With EAM (force field), we obtain for MgTi2Pt9 in P4/mmm an average volume per atom of 15.5 A^3/atom.